Task: estimate the r2SCAN ΔSCF result for an In atom (neighbours O at 2.01, 2.06, 2.11 and 2.17 Å; nearest metal In at 3.39 Å) in a-InGaZnO<sub>4</sub> (low density, 5.24 g/cc) (quenched structure 2, no defects) (remark: not checked against measurements; a learned potential made the glass).
Answer: ΔE<sub>B</sub>(In 3d) with respect to the pristine-film In average 0.14 eV